Computed values

[PBEsol] diffusion of manganese along the Σ3 (111)[1-10] symmetrical tilt grain boundary in body-centered cubic molybdenum (remark: the same calculation in r2SCAN missed its lab check): Mn–V pair migration energy along [1-10] (Mo sites) = 1.98 eV, Mn–V pair migration energy along [11-2] (Mo sites) = 1.99 eV, diffusion barrier of the Mn interstitial or interstitialcy along [1-10] = 2.38 eV, diffusion barrier of the Mn interstitial or interstitialcy along [11-2] = 2.38 eV